Simulation summary

compound, space group, case, method, density of electronic states g(E) within roughly 0.2 eV on either side of the Fermi level [states/eV per atom], τ_shear [GPa]
ordered In0.5Al0.5Sb, Amm2, +4.5% shear strain between [100] and [010], r²SCAN, 0.420, 1.101